When CuHg2GaSe2S2 (space group P1) is calculated with vdW-DF-cx, the ΔH_mix relative to CuHg2GaSe4 (I-4) and CuHg2GaS4 (I-4) is 0.517 meV atom⁻¹.